{"compound": "LiCo₃O₅", "space_group": "Cmcm", "method": "r2SCAN+U", "site magnetic moment (max.) [μ_B]": 2.86, "volume magnetization μ_0M [T]": 0.00, "E(lowest non-FM order) − E(FM) [meV per magnetic atom]": -201}
{"compound": "FeRe₂O₈", "space_group": "Pmn2₁", "method": "r2SCAN+U", "site magnetic moment (max.) [μ_B]": 3.45, "volume magnetization μ_0M [T]": 0.00, "E(lowest non-FM order) − E(FM) [meV per magnetic atom]": -1}
{"compound": "RbTiBr₃", "space_group": "P6₃/mmc", "method": "r²SCAN", "site magnetic moment (max.) [μ_B]": 1.47, "volume magnetization μ_0M [T]": 0.00, "E(lowest non-FM order) − E(FM) [meV per magnetic atom]": -94}
{"compound": "VSBr₃", "space_group": "Cmm2", "method": "r2SCAN+U+rVV10", "remark": "the magnetic order is undecided", "site magnetic moment (max.) [μ_B]": 1.68, "volume magnetization μ_0M [T]": 0.13, "magnitude of the spin polarisation of the Fermi-level density of states [%]": 22, "E(lowest non-FM order) − E(FM) [meV per magnetic atom]": 1}
{"compound": "Pb₄CuO₅", "space_group": "P2₁/m", "method": "r²SCAN", "site magnetic moment (max.) [μ_B]": 0.53, "volume magnetization μ_0M [T]": 0.00, "E(lowest non-FM order) − E(FM) [meV per magnetic atom]": -110}
{"compound": "MgMnRh₂", "space_group": "P4/mmm", "method": "r²SCAN", "site magnetic moment (max.) [μ_B]": 3.79, "volume magnetization μ_0M [T]": 0.00, "magnitude of the spin polarisation of the Fermi-level density of states [%]": 0.0, "E(lowest non-FM order) − E(FM) [meV per magnetic atom]": -145}
{"compound": "Na5CoO2(CO3)", "space_group": "Pmm2", "method": "r²SCAN", "site magnetic moment (max.) [μ_B]": 1.68, "volume magnetization μ_0M [T]": 0.00, "E(lowest non-FM order) − E(FM) [meV per magnetic atom]": -8}
{"compound": "V₅Sn₂Si", "space_group": "I4/mcm", "method": "r²SCAN", "site magnetic moment (max.) [μ_B]": 1.70, "volume magnetization μ_0M [T]": 0.00, "magnitude of the spin polarisation of the Fermi-level density of states [%]": 0.0, "E(lowest non-FM order) − E(FM) [meV per magnetic atom]": -77}
{"compound": "LiMg₅Mn₂Se₈", "space_group": "I4̄m2", "method": "r²SCAN", "site magnetic moment (max.) [μ_B]": 4.14, "volume magnetization μ_0M [T]": 0.26, "magnitude of the spin polarisation of the Fermi-level density of states [%]": 100, "E(lowest non-FM order) − E(FM) [meV per magnetic atom]": 11.4}
{"compound": "Ag₂RuNbO₆", "space_group": "R3̄", "method": "r²SCAN", "site magnetic moment (max.) [μ_B]": 1.36, "E(lowest non-FM order) − E(FM) [meV per magnetic atom]": -150}
{"compound": "Mn₄Co₂Ge₃", "space_group": "Ima2", "method": "r²SCAN", "site magnetic moment (max.) [μ_B]": 3.75, "volume magnetization μ_0M [T]": 0.93, "magnitude of the spin polarisation of the Fermi-level density of states [%]": 16, "E(lowest non-FM order) − E(FM) [meV per magnetic atom]": -8}
{"compound": "CrSCl", "space_group": "P1", "method": "PBE", "site magnetic moment (max.) [μ_B]": 2.75, "volume magnetization μ_0M [T]": 0.57, "E(lowest non-FM order) − E(FM) [meV per magnetic atom]": 13}